Simulation summary

r²SCAN gives nickel on a rhodium site at a coherent twin boundary (CTB) on (111) in Rh (Fm-3m) (remark: this method missed its lab check) a change in fault energy per 1% of sites, estimated for a dilute random solid solution of -1.8 mJ/m².

r2SCAN on r2SCAN+rVV10 geometries gives the reaction Ge-O + H2 → Ge-H + H-O of one molecule with one Ge-O bond in non-crystalline GeO2 (attack at the Ge of one GeO4 unit, 1.76 Å bond taken as typical, leaving O shared by 2 Ge with a bridging angle of 126°) (remark: not checked against measurements; a learned potential made the glass) a reactant complex energy with respect to the isolated molecule and the empty glass of 0.02 eV.

r2SCAN+rVV10 predicts that AlMe2(OiPr) adsorbed on bare NiSi(010), in the setting Pnma, whose b is the shortest axis (not dissociated, surface concentration 0.44E14 cm-2) (remark: not checked against measurements; the thin slab distorts; counts from the monomer, though the vapour can be largely dimers; the surface is metastable, as it has a lower form; at best metastable, as a reacted form is lower in r2SCAN+rVV10) has an E_ads (negative for stable adsorption) of -2.73 eV.

r²SCAN gives N on Ge's site next to interstitial F in diamond-cubic Ge (Fd-3m) (at the measured lattice, charge 0, atom: Ge with 1 N at 1.96 Å and 3 Ge at 2.44 to 2.54 Å, 2.0 Å from the defect) a QTAIM atomic charge of Ge in the ground state of 0.57 e and a Bader charge difference Δq of Ge (defective minus pristine crystal) of 0.57 e.